Sn3MgO4 (Amm2, #38) by PBE+D3(BJ) => unit cell dimension a 3.906 Å, length of lattice vector b 7.547 Å, lattice constant c 9.402 Å, ρ 5.325 g/cc, ⟨d_NN⟩ 2.111 Å, shortest O–X distance (X in the first shell) 1.998 Å